Calculated properties

- Co₃Ge₂ (R-3m), (10-11) surface, 4.2 Å thick: LDA (remark: doubtful: it includes the strain energy of another functional's geometry) surface formation energy 1.85 J m-2
- Al2BAs3 (I-4m2), (100) surface, 9.4 Å film: SCAN+rVV10 (remark: doubtful: it includes the strain energy of another functional's geometry) surface formation energy 0.93 J m-2
- SnIn₂Ni₆Sb (P-6m2), (11-20) surface, 6.2 Å thick: PBEsol surface formation energy 1.30 J m-2
- Ga2Al2N3P (R3m), (11-20) surface, 8.2 Å film: PET-OMat-S (machine-learned potential) surface formation energy 0.92 J m-2
- BaSr2Ca4 (P3m1), (11-20) surface, 4.0 Å film: PBEsol surface formation energy 0.48 J m-2
- Al₅Pt₄Rh (P4/m), (101) surface, 11.3 Å thick: MACE-MPA-0 (machine-learned potential) surface formation energy 1.45 J m-2
- Pb₂Lu (I4/mmm), (100) surface, 11.5 Å thick: HSE06 (remark: doubtful: it includes the strain energy of another functional's geometry) surface formation energy 0.71 J m-2
- Zn₃ZrSc (Cmcm), (010) surface, 12.7 Å thick: HSE06 (remark: doubtful: it includes the strain energy of another functional's geometry) surface formation energy 1.25 J m-2
- GaZnSc₂ (Fm-3m), (110) surface, 7.0 Å thick: PET-OMAD-S (machine-learned potential) surface formation energy 1.36 J m-2
- MgZrPdZn (F-43m), (110) surface, 4.6 Å film: HSE06 (remark: doubtful: it includes the strain energy of another functional's geometry) surface formation energy 1.42 J m-2
- AcCN2F (P21/m), (010) surface, 12.3 Å film: HISS (remark: doubtful: it includes the strain energy of another functional's geometry) surface formation energy 0.72 J m-2
- Ga₄Cu₄Ca₃ (I-43m), (100) surface, 11.2 Å thick: HSE06 (remark: doubtful: it includes the strain energy of another functional's geometry) surface formation energy 1.23 J m-2
- Cu3In2 (P-3m1), (0001) surface, 10.8 Å film: SevenNet-0 (machine-learned potential) surface formation energy 0.46 J m-2
- HgCd₂SSe₂ (Cmc2₁), (100) surface, 12.8 Å thick: r2SCAN surface formation energy 0.32 J m-2
- cobalt (Co) (P6/mmm), (0001) surface, 8.8 Å thick: PBEsol surface formation energy 3.15 J m-2; vs expt.: Co (phase not stated): mean surface energy = 1.95 J/m² (at melting point)
- NiAs-type magnesium selenide, (11-20) surface, 11.5 Å thick: r2SCAN surface formation energy 0.64 J m-2
- Zn₂AuY₃ (P-3m1), (10-10) surface, 13.0 Å thick: vdW-DF3-opt2 (remark: doubtful: it includes the strain energy of another functional's geometry) surface formation energy 1.31 J m-2
- radium oxide (RaO) (P6₃/mmc), (11-20) surface, 7.8 Å thick: PET-MAD-S 1.6 (machine-learned potential) surface formation energy 0.09 J m-2
- scrutinyite (lead dioxide), (010) surface, 11.9 Å thick: PBEsol surface formation energy 0.98 J m-2
- Cu3InSe4 (I-42m), (100) surface, 11.2 Å film: r2SCAN surface formation energy 0.75 J m-2
- FeHfGe (P4/nmm), (001) surface, 6.2 Å thick: HSE06 (remark: doubtful: it includes the strain energy of another functional's geometry) surface formation energy 1.10 J m-2
- CrKSeTe (R3m), (11-20) surface, 7.9 Å thick: r2SCAN+rVV10 (remark: doubtful: it includes the strain energy of another functional's geometry) surface formation energy 0.60 J m-2
- IrNa₂O₄ (C2/m), (001) surface, 5.2 Å thick: vdW-DF-cx (remark: doubtful: it includes the strain energy of another functional's geometry) surface formation energy 0.57 J m-2
- Al₂TaTiC₄ (C2/m), (010) surface, 4.6 Å thick: r2SCAN surface formation energy 3.08 J m-2